DFT results

- CoAl in No. 221, in compression along [111], other stresses relaxed: DFT-r2SCAN strain energy at 12% compressive strain 290.6 meV/atom, strain energy at 14% compressive strain 422.4 meV/atom, strain energy at 16% compressive strain 589.2 meV/atom
- Ni in No. 225, in tension along [111], other stresses relaxed: DFT-PBEsol (remark: past the first instability in PBEsol) energy relative to the unstrained structure at 15% tensile strain 195.1 meV/atom, energy relative to the unstrained structure at 17.5% tensile strain 250.1 meV/atom, energy relative to the unstrained structure at 20% tensile strain 307.7 meV/atom, energy relative to the unstrained structure at 22.5% tensile strain 366.8 meV/atom, energy relative to the unstrained structure at 25% tensile strain 426.5 meV/atom, energy relative to the unstrained structure at 27.5% tensile strain 486.0 meV/atom